We ran r2SCAN+U on Tl2Cu3RuF12 in C2/m and found that its energy above hull is 20 meV/atom, its density is 5.41 g/cm³ and its formation energy with spin-orbit coupling is -1.938 eV/atom.